Calculations on the polar dissociation of an isolated NbCl<sub>5</sub>(AsH<sub>3</sub>) molecule to NbCl<sub>4</sub>(AsH<sub>3</sub>)⁺ and Cl⁻ by electron impact with PBE0-D3(BJ)//ωB97X-D3(BJ) (remark: not checked against measurements) yield a thermochemical onset at 0 K of 6.81 eV.
With B2GP-PLYP-D3(BJ)//ωB97X-D3(BJ), we obtain for dissociative ionization of gaseous NFBr<sub>2</sub> into NFBr + Br⁺ + 2 e⁻ by electron impact (remark: not checked against measurements) a thermochemical onset at 0 K of 12.76 eV.
With B2GP-PLYP-D3(BJ)//ωB97X-D3(BJ), we obtain for the gas-phase dissociative electron attachment e⁻ + GaMe3(CO) → GaMe3⁻ + CO (remark: not checked against measurements) a thermochemical onset at 0 K of 0.37 eV.
With CCSD(T)//ωB97X-D3(BJ), we obtain for the gas-phase dissociative ionization e⁻ + GaMe2(vinyl) → GaMe2⁺ + C2H3 + 2 e⁻ (remark: not checked against measurements) a thermochemical onset at 0 K of 9.63 eV.
With B2GP-PLYP-D3(BJ)//ωB97X-D3(BJ), we obtain for the gas-phase dissociative electron attachment e⁻ + GeHMeCl2 → GeHMeCl + Cl⁻ (remark: not checked against measurements) a thermochemical onset at 0 K of 0.66 eV.
Calculations on the gas-phase ion-pair formation e⁻ + AlCl2(Me-amd) → AlCl(Me-amd)⁺ + Cl⁻ + e⁻ (Me-amd: N,N'-dimethylacetamidinato) with ωB97M-V//ωB97X-D3(BJ) (remark: not checked against measurements) yield a thermochemical onset at 0 K of 7.27 eV.
With r²SCAN-D4//ωB97X-D3(BJ), we obtain for the gas-phase dissociative ionization e⁻ + HNCO → HNC⁺ + O + 2 e⁻ (parent molecule: isocyanic acid) a thermochemical onset at 0 K of 18.00 eV.
Calculations on dissociative ionization of gaseous SiFCl<sub>2</sub>Br into SiCl<sub>2</sub>Br + F⁺ + 2 e⁻ by electron impact with r²SCAN-D4//ωB97X-D3(BJ) (remark: not checked against measurements) yield a thermochemical onset at 0 K of 23.88 eV.